Calculations on a neutral B vacancy in TaB2 (space group P6/mmm) (removed B referred to the pure element) with r2SCAN+rVV10 on rescaled r2SCAN geometries (remark: not checked against measurements; the real crystal is probably full of vacancies, unlike this ideal one) yield a formation energy of -0.6 eV.
Calculations on the point defect Va<sub>Ni</sub><sup>0</sup> in intermetallic Ni<sub>2</sub>Al<sub>3</sub> (space group No. 164) (referenced to elemental Ni) with PBEsol on rescaled r2SCAN geometries (remark: not checked against measurements) yield a formation energy of 2.1 eV.
With r2SCAN+rVV10 on rescaled r2SCAN geometries, we obtain for a neutral C vacancy in Ta2AlC (space group P63/mmc) (removed C referred to the pure element) (remark: not checked against measurements) a formation energy of 2.2 eV.
With PBEsol on rescaled r2SCAN geometries, we obtain for the point defect Va<sub>Ti</sub><sup>0</sup> in titanium disilicide (space group No. 63) (referenced to elemental Ti) (remark: not checked against measurements) a formation energy of 2.9 eV.